{"formula": "Si", "sg": "Fd-3m", "case": "ordered alloy with Be substituting for 1 of 16 Si atoms, neutral Si15Be supercell, space group F-43m, uniaxial tension along [111], all other stress components relaxed", "xc": "RPBE", "true tensile stress (at 15% tensile strain) [GPa]": 16.9, "true tensile stress (at 17.5% tensile strain) [GPa]": 18.3, "true tensile stress (at 20% tensile strain) [GPa]": 18.9, "true tensile stress (at 22.5% tensile strain) [GPa]": 18.7, "true tensile stress (at 25% tensile strain) [GPa]": 16.5}